LDA predicts that anatase-phase TiO2 with tantalum substituting for 4 of the titanium atoms and 1 titanium vacancy in 16 formula units (relaxed to zero stress, lowest-energy configuration sampled, SG C2, axes as in ideal anatase, a ≤ b) (remark: the same calculation in r2SCAN+rVV10 missed its lab check; functionals disagree on whether it's polar; the cell is polar, so this may be a frozen ferroelectric's response) has a soft-mode frequency along a of 107 cm-1, a soft-mode frequency along b of 107 cm-1, a soft-mode frequency along c of 314 cm-1, a soft-mode share of the ionic permittivity along a of 0.07, a soft-mode share of the ionic permittivity along b of 0.07 and a soft-mode share of the ionic permittivity along c of 0.26.
RPBE//rev-vdW-DF2 predicts that Ni(CH3N(CH3)CH2CHN(CH3)CH3) adsorbed on Ni-terminated δ-Ni2Si(100) (axes b < a < c) (remark: the same calculation in rev-vdW-DF2 missed its lab check) has a formation energy (against Ni(s), CH4(g), NH3(g) and H2(g)) of 6.89 eV.